Simulation summary

ZrAu6Al intermetallic (No. 123) was studied in MACE-MPA-0 (machine-learned potential), where its Hill-averaged shear modulus G_H equals 14.08 GPa, its polycrystalline Young's modulus (Hill) equals 40.73 GPa, its C11 equals 139.4 GPa, its C12 equals 117.8 GPa, its C13 equals 122.5 GPa and its C33 equals 145.9 GPa.